At the HSE06 level, Mg(C)–Vac(C) in carbon (C) (Fd-3m) (charge -1, spin 3/2, about C2h symmetry, nucleus: C with 4 C at 1.49 to 1.55 Å, 1.49 Å from the atom with the most spin, mean of 4 alike) (remark: the ground state is unsure) shows a principal ¹³C hyperfine value (smallest in size) of -4.52 MHz, a principal ¹³C hyperfine value (middle in size) of -5.61 MHz, a principal ¹³C hyperfine value (largest in size) of -5.87 MHz and a core-polarization part of the isotropic ¹³C hyperfine coupling of 0.54 MHz.